Simulation summary

one Sc atom on free-standing graphene with a trivacancy by HSE06+rVV10 on r²SCAN+rVV10 geometries (remark: not checked against measurements; leaving the opening costs more) → through-plane migration barrier across the sheet from the landing site 0.04 eV
single Fe adatom on a free-standing pristine 1T-TiS$_{2}$ monolayer by RPBE on r²SCAN+rVV10 geometries (remark: not checked against measurements) → through-plane migration barrier across the sheet from the landing site 1.84 eV
individual Pd atom on free-standing graphene with a pore-6 defect (six atoms of one ring removed), its 6 edge atoms each decorated with a single H by RPBE on r²SCAN+rVV10 geometries (remark: not checked against measurements) → through-plane migration barrier across the sheet from the landing site 0.96 eV
single Mn atom on suspended single-layer 1H-WSe$_{2}$ with one V_Se in the top face by rev-vdW-DF2 on r²SCAN+rVV10 geometries (remark: not checked against measurements; assumes that the spin changes freely) → out-of-plane diffusion barrier across the sheet from the top side, from the landing site 2.79 eV, energy barrier for penetration through the sheet from below, measured from the landing site 0.19 eV
one Pt atom on free-standing monolayer h-BN with a six-atom hole (one ring) whose 6 rim atoms each carry one H by HSE06+rVV10 on r²SCAN+rVV10 geometries (remark: not checked against measurements; a trap on the path costs more to leave; the highest hop lies on one face, not in the crossing) → through-plane migration barrier across the sheet from the landing site 0.61 eV
Pb single atom on defective free-standing 1H-MoS$_{2}$ monolayer with one missing Mo atom by HSE06+rVV10 on r²SCAN+rVV10 geometries (remark: not checked against measurements; assumes that the spin changes freely; leaving the opening costs more) → through-plane migration barrier across the sheet from the landing site 1.04 eV
Na adatom on a free-standing 1H-WSe$_{2}$ monolayer with a nearest-neighbour Se divacancy in the top layer by r²SCAN+rVV10 (remark: not checked against measurements) → out-of-plane diffusion barrier across the sheet from the top side, from the landing site 5.95 eV, energy barrier for penetration through the sheet from below, measured from the landing site 5.42 eV
Ta adatom on free-standing 1H-MoSe$_{2}$ monolayer with a MoSe_6 vacancy, one Mo removed with all six nearest Se by r²SCAN+rVV10 (remark: not checked against measurements; the empty opening is metastable; leaving the opening costs more) → through-plane migration barrier across the sheet from the landing site 1.00 eV